## CsTa2HO5 in I4_1md
r2SCAN results
formation energy: -2.59 eV/atom

## Mg2Ga2Se5 in P-3m1
G₀W₀@r2SCAN results
least direct gap by G0W0 from r2SCAN: 1.98 eV
excess of the least direct gap over the band gap by G0W0 from r2SCAN: 0.00 eV